Computed values

At the DFT-LDA level, the (001) facet of CaO2 [Immm, #71] (9.1-Å-thick slab) shows an electron affinity (EA) of 2.3 eV.
According to DFT (PBEsol), the (100) surface of MgHgZnS3 [Imm2] (7.9 Å film) has an electron affinity (EA) of 4.3 eV.
At the HSE03 level, the (010) facet of β-GaNaO2 (7.2-Å-thick slab) shows an electron affinity (EA) of 2.9 eV.
According to EV93, the (11-20) facet of ScYCS [R3m, #160] (5.3-Å-thick slab) has an electron affinity (EA) of 2.5 eV.
At the DFT (PBEsol) level, the (110) facet of LaOH [F-43m, #216] (11.9-Å-thick slab) shows an electron affinity (EA) of 1.2 eV.
At the HISS level, the (010) facet of GaInS2 [P21/m, #11] (11.0-Å-thick slab) shows an electron affinity (EA) of 3.4 eV.
At the hybrid DFT (HSE06) level, the (100) surface of Hg4ZnS5 [I-4m2] (6.1 Å film) shows an electron affinity (EA) of 4.2 eV.
At the DFT (PBEsol) level, the (11-20) facet of GaMnInF6 [P312, #149] (5.4-Å-thick slab) shows an electron affinity (EA) of 2.6 eV.
At the vdW-DF3-opt2 level, the (010) facet of RbH2OF [Pnma, #62] (4.1-Å-thick slab) (remark: doubtful: the cells may differ in a second way, such as a distortion that only some of them made, so their differences needn't come from the stated change) shows an electron affinity (EA) of 1.5 eV.
At the DFT (PBEsol) level, the (010) facet of V2NiO6 [Amm2, #38] (10.7-Å-thick slab) shows an electron affinity (EA) of 7.0 eV.
According to HSEsol, the (001) facet of SnCr4S8 [F-43m, #216] (5.0-Å-thick slab) (remark: doubtful: this k-mesh is coarse for a metal) has an electron affinity (EA) of 4.9 eV.
According to DFT (r2SCAN), the (100) facet of SnCd3Se4 [I-42m, #121] (9.4-Å-thick slab) has an electron affinity (EA) of 5.3 eV.
At the hybrid DFT (HSE06) level, a freestanding sheet of ZrS2Br2 shows an electron affinity (EA) of 4.3 eV.
At the DFT (r2SCAN) level, the (010) facet of MnKF4 [P21/c, #14] (3.8-Å-thick slab) shows an electron affinity (EA) of 4.7 eV.
According to DFT (r2SCAN), a (100) slab of MgK2GeSe4 (around 12 Å in thickness, indices relative to the ordered structure's axes, outermost Se exchanged for Te) has an electron affinity (EA) of 4.0 eV.
At the DFT (PBEsol) level, the (110) facet of ZnMgTe2 [I-42d, #122] (15.5-Å-thick slab) shows an electron affinity (EA) of 3.5 eV.
According to DFT (PBEsol), the (11-20) surface of KLiMnCl6 [P312] (12.5 Å film) has an electron affinity (EA) of 6.6 eV.
At the hybrid DFT (HSE06) level, P substituting for Se (P_Se) (site 2 of 5) in a sheet of Mo3W2Se10 (1 of 20 replaced) shows an electron affinity (EA) of 5.1 eV.
At the rVV10 level, a sheet of SrInBF6 [P1] (2 layers) (remark: doubtful) shows an electron affinity (EA) of 5.3 eV.
At the HSE12 level, the (010) facet of Cd2MgSSe2 [Imm2, #44] (12.6-Å-thick slab) shows an electron affinity (EA) of 3.9 eV.
According to rev-vdW-DF2, the (10-10) facet of ThFr2I6 [P-3m1, #164] (21.8-Å-thick slab) has an electron affinity (EA) of 2.6 eV.
According to DFT-LDA, the (100) surface of Cu2SiS3 [Cmc21] (10.8 Å film) has an electron affinity (EA) of 3.8 eV.
According to r2SCAN+rVV10, the (110) surface of AcSCl [F-43m] (7.4 Å film) has an electron affinity (EA) of 1.5 eV.
At the DFT (r2SCAN) level, the (010) facet of BaCs2I4 [C2/m, #12] (10.2-Å-thick slab) shows an electron affinity (EA) of 1.8 eV.
According to DFT (PBEsol), the (100) facet of Zn3Sr2As2O2 [I4/mmm, #139] (6.1-Å-thick slab) has an electron affinity (EA) of 3.6 eV.
At the DFT (PBEsol) level, the (110) facet of Cs2GeBr6 [Fm-3m, #225] (3.8-Å-thick slab) shows an electron affinity (EA) of 4.7 eV.
According to BEEF-vdW, the (11-20) facet of LiKS [P63/mmc, #194] (4.2-Å-thick slab) has an electron affinity (EA) of 2.1 eV.
At the HSEsol level, a sheet of Hf3TiS2Se6 [C2] (2 layers) shows an electron affinity (EA) of 5.2 eV.
At the PBEsol+D3(BJ) level, a sheet of In2TeSe [P-3m1] (1 layer) (remark: doubtful) shows an electron affinity (EA) of 4.3 eV.
According to DFT (r2SCAN), the (0001) facet of beta-Ge3N4 [P63/m, #176] (7.7-Å-thick slab) has an electron affinity (EA) of 5.0 eV.
At the hybrid DFT (HSE06) level, the (110) facet of TiHfTe4 [Imma, #74] (5.5-Å-thick slab) shows an electron affinity (EA) of 4.5 eV.
According to hybrid DFT (HSE06), a sheet of GeO has an electron affinity (EA) of 2.6 eV.